Calculated properties

With r2SCAN meta-GGA, we obtain for Pt replacing Al (PtAl) in α-Al2O3 (space group R-3c) (charge state +1) (remark: such values missed their lab check, which had only other elements) an initial-state Al 2p BE shift vs. pristine bulk (one atom, 2.7 Å from defect center) of 0.82 eV, an initial-state chemical shift of the Al 2p binding energy with respect to the defect-free host, averaged over 3 atoms located 2.9 Å from the center of the defect of 0.47 eV and an initial-state chemical shift of the Al 2p binding energy with respect to the defect-free host, averaged over 2 atoms located 3.3 Å from the center of the defect of 0.30 eV.